{"compound": "alpha-Al₂O₃", "system": "lanthanum–hafnium defect pair (La_{Al}–Hf_{Al}), charge +2, spin 1/2, about C1 symmetry, nucleus: Al with 6 O at 1.78 to 2.03 Å, 1.97 Å from the atom with the most spin", "method": "HSE06", "²⁷Al quadrupolar coupling constant [MHz]": 5.34, "quadrupole asymmetry parameter": 0.83, "Voronoi atomic spin population ρ [electrons]": -0.007, "s-orbital spin population in the atom's PAW sphere [electrons]": -0.002, "N_p↑ − N_p↓ in the atom's PAW sphere [electrons]": -0.003, "d contribution to the site's PAW-sphere spin magnetisation [electrons]": -0.002}
{"compound": "monoclinic ZrO₂", "space_group": "P2₁/c", "system": "vacancy–aluminum defect pair (V_{O}–Al_{Zr}), charge 0, spin 1/2, on the O site with 3 Zr at a mean 2.09 Å, about C1 symmetry, nucleus: Al with 5 O at 1.84 to 2.02 Å, part of the defect, 4.39 Å from the atom with the most spin", "method": "PBEsol on HSE06 geometries", "²⁷Al quadrupolar coupling constant [MHz]": 8.56, "Voronoi atomic spin population ρ [electrons]": 0.052}
{"compound": "C", "space_group": "Fd3̄m", "system": "tin–aluminum defect pair (Sn_{C}–Al_{C}), charge 0, spin 1/2, about Cs symmetry, nucleus: Al with 9 C at 1.76 to 2.25 Å and 1 Sn at 2.32 Å, part of the defect, 1.76 Å from the atom with the most spin", "method": "r2SCAN on HSE06 geometries", "²⁷Al quadrupolar coupling constant [MHz]": -12.9, "Voronoi atomic spin population ρ [electrons]": 0.018}
{"compound": "AlN", "system": "cobalt dopant on an aluminum site, charge +1, spin 5/2, about C3v symmetry, nucleus: Al with 4 N at 1.88 to 1.94 Å, 3.1 Å from the atom with the most spin, mean of 3 alike", "method": "r2SCAN on HSE06 geometries", "²⁷Al quadrupolar coupling constant [MHz]": 6.21, "Voronoi atomic spin population ρ [electrons]": 0.013}
{"compound": "HfZrO₄", "space_group": "Pc", "system": "fluorine–aluminum defect pair (F_{O}–Al_{Hf}), polar orthorhombic phase, Hf and Zr in alternate (001) planes, charge -1, spin 1/2, on the O site with 2 Hf and 1 Zr at a mean 2.11 Å, about C1 symmetry, nucleus: Al with 5 O at 1.89 to 2.00 Å and 1 F at 1.93 Å, part of the defect, 4.05 Å from the atom with the most spin", "method": "DD-PBE0 on HSE06 geometries", "²⁷Al quadrupolar coupling constant [MHz]": 4.54, "Voronoi atomic spin population ρ [electrons]": 0.000}
{"compound": "HfO2", "space_group": "Pca21", "system": "Al on Hf's site next to Y on Hf's site, charge -1, spin 1/2, about C1 symmetry, nucleus: Al with 6 O at 1.90 to 2.04 Å, part of the defect, 1.9 Å from the atom with the most spin", "method": "DD-PBE0 on HSE06 geometries", "remark": "this charge is never the stable one; the electron may be partly the host's own", "²⁷Al quadrupolar coupling constant [MHz]": -4.66, "Voronoi atomic spin population ρ [electrons]": -0.010}
{"compound": "Si2N2O", "space_group": "Cmc21", "system": "Al on Si's site next to Al on Si's site, charge 0, spin 1, about C1 symmetry, nucleus: Al with 1 O at 1.70 Å and 3 N at 1.81 to 1.87 Å, part of the defect, 1.87 Å from the atom with the most spin", "method": "r2SCAN on HSE06 geometries", "²⁷Al quadrupolar coupling constant [MHz]": 5.76, "Voronoi atomic spin population ρ [electrons]": -0.005}
{"compound": "cubic Y₂O₃", "system": "aluminum dopant on an yttrium site, charge -1, spin 1/2, on the Y site with 6 O at a mean 2.28 Å, about C1 symmetry, nucleus: Al with 4 O at 1.85 to 1.89 Å, part of the defect, 3.64 Å from the atom with the most spin", "method": "PBEsol on HSE06 geometries", "²⁷Al quadrupolar coupling constant [MHz]": -4.28, "Voronoi atomic spin population ρ [electrons]": 0.005}